Relaxed structures from a DFT study of Tc on Ti's site in TiO2 (P42/mnm)

They can include metastable forms and reference structures, such as a clean host or a free molecule. Learned potentials proposed many of the starting structures, and made any amorphous part.

A periodic cell (O96TcTi47, charge -3, net moment 4 μB), relaxed in HSE06:
144
Lattice="0 9.1924 8.8595 9.1924 0 -8.8595 0 9.1924 -8.8595" pbc="T T T"
Ti 9.182 9.181 -14.891
O 7.792 7.788 -14.746
O 5.498 8.313 -13.283
O 8.296 10.101 -13.269
Ti 6.972 11.52 -13.294
Ti 9.184 4.595 -11.806
O 7.791 7.788 -11.804
Ti 4.585 9.187 -11.828
O 5.993 10.598 -11.802
O 7.776 12.386 -11.807
Ti 6.904 11.422 -10.366
O 8.305 5.493 -10.335
Ti 6.922 6.959 -10.34
O 5.496 8.303 -10.335
O 3.698 10.088 -10.336
O 8.29 10.096 -10.331
O 5.485 12.896 -10.334
O 8.306 14.672 -10.334
O 7.771 3.205 -8.859
Ti 4.652 4.667 -8.866
O 5.996 5.996 -8.868
O 3.207 7.783 -8.871
O 7.785 7.779 -8.863
O 5.993 10.597 -8.862
O 7.784 12.391 -8.859
Ti 9.116 13.721 -8.861
Ti 4.617 13.777 -8.87
Ti 4.551 9.145 -8.848
Tc 0.004 9.205 -8.834
O 5.958 15.16 -8.785
O 7.804 17.002 -8.781
Ti 6.879 2.355 -7.417
O 5.479 3.71 -7.382
O 3.708 5.479 -7.389
O 8.288 5.486 -7.372
O 5.491 8.303 -7.391
O 3.699 10.081 -7.386
O 8.292 10.091 -7.392
Ti 6.876 11.398 -7.379
Ti 2.3 11.506 -7.381
O 5.472 12.881 -7.372
O 8.296 14.671 -7.383
Ti 6.879 16.091 -7.447
O 8.241 0.975 -7.295
Ti 2.269 6.803 -7.35
Ti 6.937 6.918 -7.349
O 0.969 8.245 -7.305
O 5.98 1.419 -5.889
O 3.178 3.191 -5.906
O 7.768 3.221 -5.887
Ti 4.635 4.631 -5.872
O 1.406 5.97 -5.914
O 5.992 6.003 -5.926
O 3.221 7.771 -5.914
O 7.797 7.791 -5.93
Ti 4.537 9.125 -5.902
O 1.409 10.597 -5.908
O 6.004 10.599 -5.913
O 3.184 12.387 -5.9
O 7.78 12.389 -5.915
Ti 4.603 13.769 -5.923
Ti 9.162 13.771 -5.909
O 5.988 15.193 -5.878
O 8.3 10.107 -4.454
Ti 6.893 16.082 -4.482
O 3.697 0.895 -4.419
O 5.477 3.698 -4.436
O 3.692 5.474 -4.437
O 8.306 5.495 -4.42
Ti 2.279 6.901 -4.355
Ti 6.893 6.901 -4.357
O 0.898 8.295 -4.412
O 5.504 8.319 -4.438
O 3.701 10.094 -4.444
Ti 2.286 11.467 -4.431
Ti 6.931 11.459 -4.444
O 0.886 12.888 -4.427
O 5.479 12.897 -4.431
O 3.701 14.681 -4.424
O 8.288 14.676 -4.443
O 3.181 3.192 -2.958
O 1.369 5.956 -3.02
O 5.964 5.974 -3.028
O 3.234 7.817 -3.025
O 7.819 7.824 -3.021
Ti 0.017 9.192 -3.013
O 1.407 10.595 -2.955
O 5.985 10.613 -2.968
O 3.183 12.379 -2.952
O 7.768 12.402 -2.967
Ti 0.05 13.844 -2.955
Ti 4.635 13.836 -2.993
O 3.213 16.974 -2.958
Ti 4.599 4.593 -2.944
Ti 4.594 9.193 -2.949
O 1.409 15.173 -2.949
O 5.998 15.193 -2.95
Ti 9.182 9.189 -2.834
Ti 2.322 2.295 -1.483
O 0.885 3.707 -1.475
O 3.711 5.482 -1.475
Ti 2.292 6.899 -1.477
Ti 6.892 6.893 -1.469
O 0.889 8.311 -1.473
O 5.478 8.317 -1.475
O 3.699 10.09 -1.476
O 8.24 10.145 -1.54
Ti 2.327 11.546 -1.487
Ti 6.851 11.512 -1.492
O 0.894 12.886 -1.474
O 5.48 12.902 -1.479
O 3.706 14.676 -1.479
Ti 2.301 16.051 -1.453
O 0.943 17.439 -1.54
O 1.421 1.429 0.002
O 3.185 3.194 0.005
Ti 0.017 4.621 -0.006
Ti 0.074 9.233 -0.001
Ti 4.574 9.193 -0.001
O 1.405 10.594 0.001
O 5.995 10.616 0.004
O 3.185 12.382 -0.003
O 1.414 15.188 -0.002
O 1.369 5.967 0.078
O 3.23 7.824 0.075
Ti 2.319 6.891 1.431
O 0.88 3.691 1.492
O 3.689 5.481 1.489
O 0.897 8.308 1.473
O 5.498 8.323 1.49
O 3.712 10.109 1.486
Ti 2.329 11.535 1.485
O 0.889 12.887 1.472
Ti 4.658 9.263 2.946
O 1.408 10.596 2.948
Ti 0.041 4.636 2.958
O 1.396 5.998 2.976
O 3.199 7.787 2.971
Ti 0.026 9.182 3
Ti 2.337 6.958 4.39
O 0.912 8.31 4.411
Ti 2.269 11.487 4.428
O 0.873 12.87 4.422
O 1.406 10.604 5.915

A periodic cell (O96TcTi47, charge -2, net moment 3 μB), relaxed in HSE06:
144
Lattice="0 9.1924 8.8595 9.1924 0 -8.8595 0 9.1924 -8.8595" pbc="T T T"
Ti 9.181 9.19 -14.89
O 7.789 7.792 -14.739
O 8.306 5.492 -13.284
O 5.492 8.308 -13.283
O 8.29 10.103 -13.266
Ti 9.175 9.243 -11.874
Ti 9.159 4.552 -11.843
O 7.789 7.791 -11.797
Ti 4.567 9.148 -11.839
O 5.993 10.602 -11.801
O 7.779 12.393 -11.805
Ti 9.188 13.772 -11.835
Ti 6.888 11.423 -10.374
O 8.302 5.494 -10.328
Ti 6.946 6.953 -10.331
O 5.49 8.305 -10.331
O 3.699 10.08 -10.328
O 8.293 10.094 -10.335
O 5.486 12.897 -10.33
O 8.311 14.672 -10.327
O 7.776 3.212 -8.854
Ti 9.178 4.608 -8.888
Ti 4.664 4.662 -8.858
O 5.995 5.998 -8.857
O 3.208 7.779 -8.853
O 7.782 7.786 -8.859
Ti 4.593 9.206 -8.884
O 5.996 10.596 -8.858
O 3.189 12.383 -8.85
Ti 4.63 13.761 -8.873
Ti 9.152 13.758 -8.885
Tc 0.006 9.202 -8.822
O 1.423 10.62 -8.846
O 7.789 12.391 -8.849
O 5.961 15.155 -8.778
O 7.805 17 -8.772
Ti 6.881 2.353 -7.44
O 5.478 3.709 -7.378
O 3.705 5.482 -7.376
O 8.305 5.495 -7.379
Ti 2.353 6.888 -7.436
O 5.492 8.306 -7.378
O 3.705 10.083 -7.374
O 8.297 10.096 -7.39
Ti 2.295 11.51 -7.366
Ti 6.958 11.451 -7.393
O 5.478 12.88 -7.369
O 8.309 14.675 -7.374
Ti 6.881 16.083 -7.441
O 8.233 0.976 -7.292
Ti 6.916 6.933 -7.338
O 0.97 8.238 -7.289
O 5.976 1.417 -5.886
O 3.183 3.186 -5.9
O 7.769 3.225 -5.886
Ti 4.62 4.635 -5.871
O 1.412 5.98 -5.884
O 5.997 6 -5.921
O 3.219 7.774 -5.885
O 7.795 7.795 -5.921
Ti 4.6 9.198 -5.928
O 1.406 10.602 -5.906
O 6.004 10.591 -5.902
O 3.19 12.382 -5.891
O 7.782 12.382 -5.907
Ti 4.634 13.743 -5.901
O 5.996 15.186 -5.87
Ti 6.892 2.329 -4.455
Ti 2.261 6.952 -4.453
Ti 6.962 11.447 -4.471
Ti 6.903 16.085 -4.478
O 5.478 3.693 -4.434
O 3.691 5.478 -4.431
O 8.309 5.493 -4.42
O 0.903 8.296 -4.407
O 5.49 8.309 -4.418
O 3.695 10.081 -4.427
O 8.305 10.105 -4.442
Ti 2.293 11.474 -4.414
O 0.885 12.889 -4.426
O 5.482 12.897 -4.425
O 3.7 14.68 -4.423
Ti 6.899 6.891 -4.347
O 5.967 5.97 -3.02
O 7.821 7.822 -3.014
Ti 4.586 9.167 -2.974
O 5.98 10.606 -2.959
O 7.773 12.403 -2.957
Ti 4.642 13.852 -2.978
O 1.412 15.173 -2.957
O 3.211 16.967 -2.957
O 3.183 3.187 -2.949
Ti 4.562 4.627 -2.937
O 1.404 6 -2.941
O 3.194 7.785 -2.944
O 1.401 10.596 -2.948
O 3.182 12.376 -2.947
O 5.997 15.192 -2.944
Ti 9.18 9.188 -2.823
Ti 2.307 2.313 -1.467
O 0.885 3.703 -1.47
O 3.703 5.486 -1.47
Ti 2.222 6.892 -1.51
Ti 6.891 6.894 -1.461
O 0.901 8.294 -1.463
O 5.476 8.314 -1.47
O 3.696 10.089 -1.468
O 8.242 10.143 -1.527
Ti 2.343 11.538 -1.472
Ti 6.815 11.474 -1.511
O 0.894 12.891 -1.47
O 5.48 12.901 -1.472
O 3.705 14.676 -1.473
Ti 2.272 16.02 -1.504
O 0.947 17.438 -1.526
O 1.404 5.996 0.004
O 3.199 7.788 0.012
Ti 0.086 9.223 0.018
Ti 4.547 9.168 -0.023
O 1.402 10.595 0.005
O 5.991 10.613 0.004
O 3.185 12.38 0.006
O 1.417 15.188 0.006
O 0.889 3.706 1.487
O 3.684 5.482 1.491
Ti 2.362 6.847 1.466
O 0.896 8.306 1.477
O 5.482 8.311 1.486
O 3.702 10.09 1.483
Ti 2.327 11.533 1.499
O 0.898 12.896 1.483
Ti 0 4.606 2.932
Ti 4.645 9.24 2.925
Ti 0.047 13.835 2.926
O 1.403 5.999 2.958
O 3.196 7.777 2.955
Ti 0.046 9.155 3.003
O 1.406 10.598 2.957
Ti 2.314 6.911 4.388
O 0.917 8.3 4.416
O 3.691 10.078 4.441
Ti 2.287 11.461 4.445
O 0.883 12.886 4.442
O 1.407 10.6 5.921

A periodic cell (O96TcTi47, charge -1, net moment 2 μB), relaxed in HSE06:
144
Lattice="0 9.1924 8.8595 9.1924 0 -8.8595 0 9.1924 -8.8595" pbc="T T T"
O 7.785 7.787 -14.779
O 8.303 5.497 -13.295
Ti 6.927 6.855 -13.282
O 5.494 8.307 -13.294
O 8.288 10.093 -13.277
Ti 9.122 9.197 -11.866
O 7.787 7.787 -11.816
Ti 4.639 9.182 -11.808
O 5.994 10.599 -11.811
O 7.778 12.385 -11.809
O 8.299 5.494 -10.332
Ti 6.851 6.858 -10.339
O 5.492 8.3 -10.338
O 3.705 10.083 -10.334
O 8.295 10.089 -10.341
Ti 6.966 11.506 -10.349
O 5.487 12.898 -10.331
O 8.305 14.684 -10.335
O 7.773 3.207 -8.86
Ti 4.602 4.587 -8.856
Ti 9.186 4.652 -8.855
O 5.999 6.004 -8.862
O 3.203 7.777 -8.859
O 7.784 7.789 -8.855
Ti 4.592 9.244 -8.852
O 5.998 10.593 -8.855
O 7.792 12.388 -8.865
Ti 4.633 13.749 -8.862
Ti 9.145 13.806 -8.865
Ti 6.812 2.271 -7.396
O 5.48 3.715 -7.382
O 3.711 5.484 -7.379
O 8.298 5.494 -7.383
Ti 2.268 6.814 -7.392
Ti 6.914 6.949 -7.382
O 5.491 8.3 -7.38
O 3.703 10.081 -7.383
O 8.297 10.089 -7.383
Ti 6.908 11.401 -7.372
Ti 2.315 11.548 -7.377
O 5.489 12.898 -7.387
O 8.302 14.681 -7.385
Ti 6.902 16.122 -7.379
O 8.24 0.961 -7.314
O 0.955 8.245 -7.311
Ti 0.003 9.205 -6.03
O 5.974 1.419 -5.896
O 3.185 3.186 -5.903
O 7.771 3.216 -5.891
Ti 9.134 4.528 -5.903
Ti 4.637 4.663 -5.873
O 1.415 5.98 -5.895
O 6.002 6.006 -5.901
O 3.212 7.775 -5.89
O 7.787 7.787 -5.907
Ti 4.544 9.122 -5.902
O 1.406 10.602 -5.913
O 6.005 10.604 -5.91
O 3.189 12.381 -5.906
O 7.791 12.388 -5.909
Ti 9.184 13.746 -5.908
Ti 4.643 13.789 -5.897
O 6.003 15.193 -5.905
Ti 2.346 2.273 -4.429
Ti 6.872 2.303 -4.418
O 5.487 3.707 -4.427
O 3.708 5.486 -4.423
O 8.306 5.5 -4.427
Ti 2.235 6.945 -4.417
Ti 6.943 6.905 -4.415
O 0.895 8.295 -4.419
O 5.496 8.309 -4.425
O 3.692 10.079 -4.434
O 8.295 10.094 -4.442
Ti 2.293 11.45 -4.441
Ti 6.931 11.445 -4.442
O 0.883 12.888 -4.433
O 5.483 12.901 -4.436
O 3.707 14.677 -4.435
O 3.192 3.191 -2.957
Ti 0.047 4.592 -2.952
O 1.402 5.999 -2.951
O 6.003 6.005 -2.954
Ti 4.664 9.242 -2.956
O 1.404 10.598 -2.953
O 5.977 10.614 -2.971
O 3.187 12.382 -2.96
O 7.775 12.41 -2.964
Ti 4.529 13.75 -2.983
Ti 0.071 13.832 -2.956
O 1.419 15.171 -2.971
O 6.009 15.2 -2.957
O 3.217 16.969 -2.964
Ti 4.553 4.608 -2.942
O 3.186 7.785 -2.949
O 7.785 7.786 -2.948
Ti 9.184 9.192 -2.824
Ti 2.274 2.28 -1.476
O 0.89 3.707 -1.479
O 3.702 5.491 -1.478
Ti 2.335 6.95 -1.488
Ti 6.838 6.877 -1.477
O 0.896 8.296 -1.466
O 5.489 8.307 -1.48
O 3.699 10.088 -1.475
O 8.231 10.146 -1.548
Ti 2.241 11.466 -1.471
Ti 6.922 11.587 -1.467
O 0.893 12.894 -1.48
O 5.478 12.904 -1.477
O 3.708 14.674 -1.481
Ti 2.384 16.119 -1.46
O 0.951 17.426 -1.549
O 1.415 1.419 -0.005
O 3.192 3.195 0.003
O 1.402 5.995 0.006
O 5.997 6.002 -0.003
O 3.198 7.791 -0.005
O 7.773 7.778 0.002
Ti 0.042 9.143 0.004
Ti 4.548 9.215 -0.002
Tc 9.191 9.193 -0.003
O 1.404 10.602 -0.005
O 5.985 10.612 0
O 3.188 12.386 0.003
O 1.416 15.182 0.001
O 0.886 3.703 1.48
O 3.7 5.491 1.476
Ti 2.306 6.811 1.49
O 0.893 8.303 1.473
O 5.487 8.304 1.479
O 3.699 10.086 1.474
Ti 2.322 11.543 1.483
O 0.894 12.894 1.478
O 1.414 6.003 2.95
O 3.198 7.787 2.95
Ti 4.588 9.15 2.954
Ti 0.055 9.216 2.995
O 1.406 10.597 2.956
Ti 2.265 6.917 4.419
O 0.903 8.293 4.418
O 3.695 10.082 4.434
O 0.887 12.892 4.435
O 1.407 10.599 5.919

A periodic cell (O96TcTi47, net moment 3 μB), relaxed in HSE06:
144
Lattice="0 9.1924 8.8595 9.1924 0 -8.8595 0 9.1924 -8.8595" pbc="T T T"
O 7.784 7.781 -14.765
O 8.3 5.491 -13.289
O 5.49 8.302 -13.29
O 8.299 10.084 -13.277
O 7.789 7.786 -11.812
Ti 9.147 9.149 -11.803
Ti 4.654 9.216 -11.813
O 5.999 10.595 -11.811
O 7.782 12.379 -11.81
O 8.299 5.487 -10.332
Ti 6.833 6.872 -10.328
O 5.488 8.297 -10.337
O 3.704 10.085 -10.336
O 8.298 10.085 -10.334
Ti 6.947 11.513 -10.34
O 5.488 12.895 -10.334
O 8.299 14.681 -10.336
O 7.79 3.186 -8.862
Ti 4.608 4.598 -8.859
Ti 9.153 4.631 -8.859
O 5.997 6.001 -8.863
O 3.184 7.791 -8.861
O 7.785 7.788 -8.856
Tc 0.001 9.192 -8.859
Ti 4.558 9.229 -8.857
O 5.999 10.595 -8.855
O 3.191 12.386 -8.855
O 7.789 12.386 -8.865
Ti 4.622 13.771 -8.858
Ti 9.138 13.804 -8.862
Ti 6.836 2.251 -7.387
O 5.488 3.706 -7.383
O 3.705 5.488 -7.381
O 8.297 5.487 -7.386
Ti 2.242 6.846 -7.388
Ti 6.934 6.953 -7.379
O 5.488 8.297 -7.38
O 3.703 10.085 -7.383
O 8.3 10.086 -7.384
Ti 6.851 11.433 -7.377
Ti 2.339 11.555 -7.386
O 5.489 12.896 -7.385
O 8.299 14.679 -7.384
Ti 6.93 16.131 -7.36
O 8.283 0.906 -7.335
O 0.906 8.283 -7.335
O 5.994 1.409 -5.902
O 3.192 3.188 -5.908
O 7.785 3.197 -5.896
Ti 9.181 4.534 -5.904
Ti 4.623 4.646 -5.91
O 1.409 5.994 -5.901
O 6 5.999 -5.903
O 3.197 7.784 -5.896
O 7.787 7.784 -5.91
Ti 4.583 9.129 -5.906
Ti 0.028 9.238 -5.879
O 1.407 10.598 -5.898
O 6.003 10.601 -5.91
O 3.193 12.383 -5.904
O 7.788 12.385 -5.905
Ti 4.614 13.827 -5.904
O 6.001 15.19 -5.902
O 3.702 0.893 -4.428
Ti 6.896 2.331 -4.424
O 0.892 3.703 -4.429
O 5.49 3.703 -4.427
O 3.704 5.488 -4.428
O 8.301 5.492 -4.428
Ti 2.309 6.913 -4.424
Ti 6.922 6.857 -4.426
O 0.894 8.297 -4.418
O 5.491 8.302 -4.43
O 3.702 10.085 -4.429
O 8.301 10.086 -4.442
Ti 2.321 11.446 -4.431
Ti 6.892 11.534 -4.437
O 0.891 12.896 -4.43
O 5.49 12.896 -4.431
O 3.705 14.681 -4.432
Ti 6.925 16.036 -4.418
O 3.195 3.192 -2.956
Ti 0.056 4.618 -2.952
Ti 4.556 4.556 -2.954
O 1.405 5.998 -2.952
O 6.002 6 -2.956
O 3.188 7.781 -2.951
O 7.786 7.786 -2.959
Ti 4.666 9.236 -2.954
Ti 9.139 9.154 -2.981
O 1.409 10.599 -2.95
O 5.996 10.601 -2.96
O 3.193 12.385 -2.954
O 7.781 12.389 -2.959
Ti 0.071 13.835 -2.954
O 1.408 15.188 -2.961
O 6.003 15.195 -2.952
O 3.196 16.974 -2.959
Ti 4.542 13.755 -2.947
Ti 2.243 2.277 -1.494
O 0.893 3.703 -1.481
O 3.703 5.488 -1.478
Ti 2.354 6.912 -1.481
Ti 6.825 6.863 -1.473
O 0.892 8.298 -1.472
O 5.489 8.299 -1.481
O 3.705 10.086 -1.474
O 8.286 10.102 -1.524
Ti 2.237 11.47 -1.48
Ti 6.932 11.535 -1.473
O 0.895 12.897 -1.478
O 5.487 12.898 -1.476
O 3.704 14.68 -1.478
Ti 2.337 16.132 -1.472
O 0.91 17.48 -1.524
O 1.411 1.414 -0.001
O 1.405 5.997 0.004
O 5.998 6 -0.005
O 3.194 7.787 -0.005
O 7.779 7.781 0.002
Ti 0.03 9.179 0
Ti 4.542 9.206 -0.004
O 1.404 10.598 -0.004
O 6.007 10.595 0.002
O 3.191 12.387 0.003
O 1.401 15.201 0.002
O 0.893 3.703 1.482
O 3.704 5.489 1.478
Ti 2.257 6.833 1.482
O 0.894 8.3 1.472
O 5.488 8.298 1.481
O 3.704 10.086 1.472
Ti 2.345 11.545 1.471
O 0.895 12.896 1.478
O 1.408 6.002 2.95
Ti 0.026 9.24 2.944
O 3.194 7.787 2.954
Ti 4.609 9.143 2.951
O 1.407 10.596 2.953
Ti 0.013 13.738 2.951
Ti 2.31 6.926 4.422
O 0.895 8.299 4.419
Ti 2.331 11.444 4.42
O 1.411 10.603 5.905

A periodic cell (O96TcTi47, charge +2, net moment 1 μB), relaxed in HSE06:
144
Lattice="0 9.1924 8.8595 9.1924 0 -8.8595 0 9.1924 -8.8595" pbc="T T T"
O 7.8 7.806 -14.774
O 8.303 5.489 -13.286
Ti 6.855 6.916 -13.252
O 5.492 8.298 -13.28
O 8.306 10.085 -13.294
O 7.791 7.787 -11.81
Ti 4.651 9.185 -11.792
Ti 9.155 9.158 -11.755
O 5.997 10.599 -11.812
O 7.785 12.381 -11.818
O 8.293 5.481 -10.334
Ti 6.917 6.805 -10.335
O 5.473 8.302 -10.337
O 3.694 10.099 -10.328
O 8.295 10.077 -10.337
Ti 6.841 11.473 -10.336
O 5.491 12.904 -10.339
O 8.299 14.687 -10.334
O 7.787 3.185 -8.861
O 5.993 5.993 -8.859
O 3.185 7.787 -8.858
O 7.784 7.785 -8.859
Ti 4.525 9.149 -8.873
Ti 9.138 9.138 -8.859
O 6.002 10.604 -8.858
O 7.783 12.383 -8.859
Ti 9.124 13.741 -8.87
Ti 9.147 4.526 -8.845
O 8.3 0.864 -7.439
Ti 6.811 2.303 -7.384
O 5.482 3.702 -7.385
O 3.702 5.483 -7.386
O 8.301 5.473 -7.382
Ti 2.306 6.813 -7.385
Ti 6.804 6.917 -7.383
O 0.863 8.301 -7.439
O 5.48 8.293 -7.384
O 3.691 10.102 -7.386
O 8.295 10.077 -7.382
Ti 6.847 11.473 -7.381
O 5.491 12.905 -7.379
O 8.297 14.689 -7.382
Ti 6.934 16.173 -7.375
Ti 2.428 11.632 -7.283
Ti 9.158 9.155 -5.963
O 6.003 1.404 -5.913
O 3.187 3.192 -5.905
O 7.794 3.171 -5.916
Ti 4.536 4.536 -5.874
Ti 9.187 4.652 -5.925
O 1.401 6.006 -5.915
O 6.006 6.01 -5.904
O 3.171 7.796 -5.918
O 7.787 7.791 -5.909
Ti 4.589 9.253 -5.889
O 1.409 10.605 -5.926
O 5.996 10.599 -5.908
O 3.207 12.404 -5.877
O 7.784 12.382 -5.901
Ti 4.678 13.867 -5.906
Ti 9.164 13.851 -5.897
O 6.01 15.206 -5.906
Ti 0.012 9.206 -5.818
Ti 6.917 6.855 -4.466
Ti 6.946 2.359 -4.437
O 5.497 3.716 -4.435
O 3.715 5.498 -4.433
O 8.297 5.493 -4.439
Ti 2.358 6.952 -4.437
O 0.893 8.306 -4.437
O 5.488 8.304 -4.433
O 3.697 10.083 -4.43
O 8.305 10.086 -4.422
Ti 2.228 11.44 -4.389
Ti 6.95 11.552 -4.42
O 0.894 12.884 -4.422
O 5.497 12.908 -4.426
O 3.716 14.69 -4.424
Ti 2.357 16.14 -4.42
O 3.211 3.208 -2.982
Ti 0.061 4.587 -2.968
Ti 4.674 4.679 -2.953
O 1.406 5.997 -2.951
O 6.013 6.011 -2.954
O 3.189 7.785 -2.958
Ti 4.657 9.162 -2.961
O 3.192 12.38 -2.955
Ti 4.534 13.728 -2.984
O 6.01 15.199 -2.955
O 7.805 7.8 -2.945
O 1.4 10.587 -2.948
O 6.005 10.595 -2.945
O 7.795 12.364 -2.941
Ti 0.059 13.755 -2.942
O 1.403 15.196 -2.946
O 3.171 16.987 -2.943
Ti 2.439 2.429 -1.576
O 0.909 3.692 -1.473
O 3.712 5.491 -1.48
Ti 2.278 6.845 -1.476
Ti 6.979 6.936 -1.484
O 0.884 8.296 -1.477
O 5.496 8.298 -1.477
O 3.695 10.081 -1.475
Ti 6.812 11.495 -1.472
O 0.883 12.893 -1.479
O 5.483 12.895 -1.473
O 3.702 14.675 -1.474
Ti 2.302 16.002 -1.473
O 8.301 10.055 -1.421
Ti 2.336 11.416 -1.448
O 0.864 17.493 -1.419
Tc 0.121 0.12 0
O 1.343 1.344 0
O 3.178 3.178 0
Ti 4.683 4.683 0
O 1.411 6.003 -0.001
O 6.01 6.01 0
O 3.19 7.783 0
O 7.805 7.806 0
Ti 4.546 9.127 0.013
O 1.406 10.599 0
O 5.991 10.605 0
O 3.191 12.384 0
Ti 4.581 13.772 0
O 1.412 15.184 0.001
Ti 2.222 11.53 1.448
O 0.906 3.694 1.469
O 3.711 5.492 1.48
Ti 2.282 6.843 1.479
O 0.884 8.296 1.478
O 5.494 8.3 1.475
O 3.7 10.076 1.479
O 0.889 12.888 1.476
Ti 4.564 9.252 2.943
O 1.394 10.593 2.948
O 1.406 5.997 2.953
O 3.188 7.785 2.959
O 0.892 8.306 4.435
O 3.691 10.087 4.422
Ti 2.249 11.42 4.389
O 0.89 12.89 4.431
Ti 0.012 9.207 5.819
O 1.412 10.602 5.926

A periodic cell (O96TcTi47, charge +3), relaxed in HSE06:
144
Lattice="0 9.1924 8.8595 9.1924 0 -8.8595 0 9.1924 -8.8595" pbc="T T T"
O 7.79 7.797 -14.804
Ti 9.185 9.175 -14.633
O 8.303 5.493 -13.29
Ti 6.882 7.015 -13.264
O 5.501 8.301 -13.289
O 8.304 10.073 -13.307
Ti 9.133 4.626 -11.809
O 7.794 7.799 -11.81
Ti 4.528 9.217 -11.805
O 6.008 10.599 -11.822
O 7.79 12.378 -11.817
O 8.303 5.497 -10.339
Ti 6.902 6.962 -10.317
O 5.5 8.302 -10.337
O 3.705 10.085 -10.335
O 8.312 10.088 -10.337
Ti 6.909 11.534 -10.333
O 5.483 12.891 -10.34
O 8.289 14.68 -10.328
O 7.775 3.202 -8.859
Ti 4.639 4.65 -8.859
O 5.998 5.996 -8.86
O 3.205 7.773 -8.86
O 7.788 7.784 -8.86
Ti 4.657 9.241 -8.857
O 1.4 10.589 -8.86
O 6.009 10.6 -8.86
O 3.189 12.378 -8.859
O 7.783 12.376 -8.858
O 6.01 15.199 -8.86
O 7.831 17.021 -8.86
O 8.329 0.879 -7.534
O 0.882 8.324 -7.532
Ti 6.837 2.42 -7.384
O 5.485 3.716 -7.383
O 3.717 5.486 -7.382
O 8.304 5.498 -7.382
Ti 2.419 6.85 -7.381
Ti 6.973 6.889 -7.402
O 5.5 8.301 -7.38
O 3.705 10.084 -7.386
O 8.312 10.088 -7.382
Ti 2.286 11.389 -7.383
Ti 6.915 11.54 -7.383
O 5.483 12.892 -7.378
O 8.286 14.686 -7.388
Ti 6.757 15.965 -7.293
O 6.027 1.397 -5.925
O 3.18 3.188 -5.896
O 7.794 3.179 -5.923
O 1.397 6.028 -5.925
O 6.008 5.998 -5.898
O 3.186 7.788 -5.921
O 7.802 7.792 -5.909
Ti 4.634 9.133 -5.906
O 1.382 10.56 -5.939
O 6.011 10.595 -5.896
O 3.184 12.369 -5.905
O 7.788 12.383 -5.904
Ti 4.514 13.699 -5.928
Ti 9.129 13.789 -5.901
O 5.987 15.183 -5.879
Ti 4.669 4.668 -5.84
Ti 7.016 6.881 -4.456
Ti 6.824 2.243 -4.437
O 5.479 3.693 -4.433
O 3.698 5.479 -4.431
O 8.304 5.498 -4.431
Ti 2.25 6.821 -4.438
O 0.884 8.299 -4.445
O 5.496 8.3 -4.428
O 3.702 10.082 -4.426
O 8.304 10.072 -4.412
Ti 2.354 11.439 -4.392
Ti 6.829 11.435 -4.415
O 0.893 12.888 -4.429
O 5.482 12.887 -4.428
O 3.696 14.669 -4.427
Ti 2.251 16.008 -4.42
Ti 9.187 9.172 -3.086
O 3.18 3.181 -2.954
O 1.406 6.007 -2.963
O 5.994 5.984 -2.98
O 3.193 7.784 -2.955
Ti 4.593 9.125 -2.953
O 1.405 10.588 -2.955
O 3.19 12.37 -2.964
Ti 4.671 13.858 -3.02
O 6 15.198 -2.962
Ti 4.513 4.507 -2.931
O 7.8 7.787 -2.915
Ti 0.039 9.231 -2.875
O 6.03 10.587 -2.933
O 7.789 12.375 -2.938
Ti 0 13.718 -2.938
O 1.399 15.217 -2.935
O 3.181 16.984 -2.938
Ti 6.774 6.754 -1.566
Ti 2.208 2.272 -1.477
O 0.894 3.702 -1.474
O 3.703 5.479 -1.481
Ti 2.345 6.909 -1.471
O 0.898 8.309 -1.478
O 5.496 8.283 -1.471
O 3.712 10.092 -1.48
Ti 2.389 11.501 -1.478
Ti 6.84 11.614 -1.474
O 0.899 12.903 -1.479
O 5.486 12.909 -1.476
O 3.716 14.677 -1.477
Ti 2.415 16.035 -1.472
O 8.327 10.071 -1.324
O 0.882 17.517 -1.327
Ti 4.515 4.516 0
Ti 0.06 4.64 0.001
O 1.411 6.005 -0.001
O 3.186 7.781 -0.001
Tc 9.067 9.072 0
Ti 4.662 9.235 0.014
Ti 0.08 9.267 0
O 1.41 10.6 0
O 5.996 10.61 -0.001
O 3.204 12.394 0
Ti 0.049 13.854 -0.01
O 1.419 15.186 0
O 0.895 3.703 1.475
O 3.702 5.479 1.481
Ti 2.344 6.907 1.479
O 0.898 8.309 1.478
O 5.492 8.286 1.468
O 3.714 10.088 1.479
Ti 2.308 11.58 1.476
O 0.903 12.902 1.479
Ti 0.029 4.524 2.95
Ti 0.038 9.231 2.874
Ti 4.527 9.194 2.942
O 1.41 6.004 2.961
O 3.19 7.786 2.956
O 1.399 10.594 2.955
O 0.885 8.299 4.446
O 3.699 10.082 4.429
Ti 2.25 11.545 4.39
O 0.892 12.891 4.426
O 1.372 10.57 5.94
